[PBEsol ΔSCF on r2SCAN+rVV10 geometries] pristine CoSi2(111) terminated by a complete Si–Co–Si triple layer, surface Si atom (bonded to 3 Co and 2 Si, and to N of the adsorbate; level with the adsorbate-free surface's top heavy atom; one of 2 alike) beside intact adsorbed NO, surface concentration Γ = 0.91 nm⁻² (remark: its lab check passed, but had no case like this): core-level Si 2p3/2 binding energy (from the Fermi level, calibrated to one measured line) = 99.66 eV, core-level Si 2p3/2 binding-energy shift (relative to the substrate's own line) = 0.09 eV
[PBE0-D3(BJ)] gaseous MgCp(vinyl): dipole moment = 1.02 D, HOMO energy = -6.95 eV, theoretical HOMO-LUMO gap = 6.56 eV, zero-point energy = 327.4 kJ/mol, standard entropy at 298 K = 385 J/(mol K), harmonic wavenumber of the strongest infrared band = 804 cm-1
[DD-RSH-CAM] ordered Ge0.25Si0.75 (P-4m2, tetragonal), Cu_Ge, ordered alloy (remark: this method missed its lab check on levels): emission width at 300 K (hole capture at charge -1) = 0.23 eV
[HISS] N_O + H near the a-Al2O3/bixbyite-In2O3(001) interface, 0.1 Å from interface 1, on the bixbyite In2O3 side (remark: one site in one model; includes a wider rearrangement of the stack; not checked against measurements): binding energy (positive if bound) relative to a free H atom (Fermi level at mid-gap of bixbyite In2O3) = 4.15 eV